Within DFT-PBEsol, germanium at the copper position (Ge(Cu)) (12-fold site) in η-carbide-type Ti3Cu3O (1 in every 12 substituted) (remark: doubtful: the average over energy may be far from the value at the Fermi level itself, and can even change the other way) is found to have an average DOS within approximately ±0.4 eV of the Fermi level of 0.871 states/eV per atom.

Within DFT (LDA), a neutral molybdenum-site vacancy (V(Mo)) in NbW3Mo2 (P4/mmm, no. 123) (periodic cell with 24 atoms) is found to have an average DOS within approximately ±0.4 eV of the Fermi level of 0.605 states/eV per atom.